Calculated properties

Ni7Fe (space group I4/mmm, No. 139) | DFT-r2SCAN | density of electronic states g(E) within roughly 0.4 eV on either side of the Fermi level 0.866 states/eV per atom | spin polarization near the Fermi level -68.44 % | maximum atom-resolved spin moment 3.165 μB
Ca2GaAl2 (space group C2/m), neutral Al vacancy (4-fold site), 30-atom cell | MGGAC | density of electronic states g(E) within roughly 0.4 eV on either side of the Fermi level 0.417 states/eV per atom
ordered NbMo0.5W0.5S3Se (space group P1, No. 1) | vdW-DF | density of electronic states g(E) within roughly 0.4 eV on either side of the Fermi level 0.484 states/eV per atom
Al2Co3Ir2Ti (space group P-4m2, No. 115) | r2SCAN+rVV10 | density of electronic states g(E) within roughly 0.4 eV on either side of the Fermi level 0.429 states/eV per atom | spin polarization near the Fermi level -11.69 % | maximum atom-resolved spin moment 2.046 μB
TlOsOCl4, sheet | HSE12s+SOC | density of electronic states g(E) within roughly 0.4 eV on either side of the Fermi level 0.130 states/eV per atom
Mo2TiWS8 (space group Imm2, No. 44) | DFT-r2SCAN | density of electronic states g(E) within roughly 0.4 eV on either side of the Fermi level 0.251 states/eV per atom
GaZr4GeC2 (space group P-6m2, No. 187), Zr_i (q = 0), 32 atoms per supercell | optB88-vdW | density of electronic states g(E) within roughly 0.4 eV on either side of the Fermi level 0.404 states/eV per atom
YSi2 (space group P6/mmm), Pt substituting for Si, 1 in 16 | optB88-vdW | density of electronic states g(E) within roughly 0.4 eV on either side of the Fermi level 0.425 states/eV per atom